DFT results

diamond cubic elemental silicon, (In_Si–C_i) defect complex, charge 0, spin 1/2, about Cs symmetry, nucleus: C with 3 Si at 1.80 to 1.83 Å, part of the defect and with the most spin
functional: DD-PBE0 on HSE06 geometries
remark: sensitive to the k-mesh
Voronoi spin population of the atom: 0.466 electrons